First-principles data

## diamond cubic Si, B–Au complex (B_Si–Au_Si), charge 0, spin 1, about C1 symmetry, nucleus: Si with 4 Si at 2.35 to 2.39 Å, 3.6 Å from the atom with the most spin, mean of 2 alike
r2SCAN on HSE06 geometries results
remark: the ground state is unsure; the isotropic part lacks core polarization
²⁹Si isotropic hyperfine coupling constant: -23.2 MHz
axial component b of the ²⁹Si hyperfine tensor (A∥ = a + 2b): -3.33 MHz